DFT results

Task: estimate the r²SCAN molecular dynamics result for one impact of a neutral 6.8 eV Xe atom on clean Pt(111) (incident at 45° from the normal, on a line that passes 0.97 Å from Pt at the top and 1.34 Å from Pt at the top, slab at 0 K, depths below the host's highest atom, negative above it) (remark: one trajectory, not a mean).
Answer: slab kinetic energy at 1.3 fs 0.00 eV, slab kinetic energy at 24 fs 0.00 eV, slab kinetic energy at 44.4 fs 0.00 eV, slab kinetic energy at 64.8 fs 0.00 eV, slab kinetic energy at 85.7 fs 0.02 eV and slab kinetic energy at 108.2 fs 0.18 eV